{"formula": "amorphous In2O3 (a-In2O3)", "case": "In atom (bonded to 5 O; to 6 O without the defect; 3.74 Å from the defect) at interstitial H (charge -1; as a hydroxyl; nearest metals In at 2.6 Å, In at 2.7 Å, In at 2.7 Å, In at 2.8 Å and In at 2.9 Å)", "xc": "LAK on r²SCAN geometries", "remark": "such values missed their lab check, which had only other elements; a learned potential made the glass; it may ionize in a larger cell; metals trap two of the electrons, and in HSE06 such forms are almost never as stable as charge +1", "¹¹⁵In NQCC (C_Q) [MHz]": 255}
{"formula": "a 5-atom Cu cluster on bare TiN(100)", "case": "unreacted with the surface", "xc": "RPBE", "remark": "the same calculation in r2SCAN+rVV10 missed its lab check; the flat form isn't level", "energy of the heaped or upright form less the flat-lying form [eV]": -0.24}
{"formula": "otherwise H-terminated GaN(0001) with one Sc atom substituted at the nearest equivalent top-layer site not bonded to the reaction site", "case": "reaction NH3(g) + CH3* → NH2* + CH4(g) (exchange with a surface group; the molecule's H atom bonds to the surface group's C atom, and the rest of the molecule stays on the surface) at a surface Ga atom, 75% H coverage of the top-layer atoms, H bonded to a neighbouring Ga, lateral cell area 1.05 nm²", "xc": "r²SCAN+rVV10", "remark": "the surface rearranged as it relaxed", "qB(reacting Ga, TS) [e]": 1.64, "qB(reacting C, TS) [e]": -0.48, "qB(reacting N, TS) [e]": -1.26, "qB(reacting H, TS) [e]": 0.34}
{"formula": "the aqueous cleavage of the Si-Si bond of Si(SiH3)(OH)2-SiH3 (a cluster model of silicon) by HO2⁻ (keeping its O-O bond)", "case": "3 further explicit waters, etchant at 1 mol/L, associative path", "xc": "ωB97M-V/SMD//B3LYP-D4", "remark": "this method missed its lab check; the change with temperature is unreliable", "effective activation Gibbs energy at 80 °C (maximum rise above the lowest preceding minimum, reactants included) [kJ/mol]": 25.9, "log10(k_Eyring/s⁻¹) per bond at 80 °C with 1 mol/L etchant": 9.0}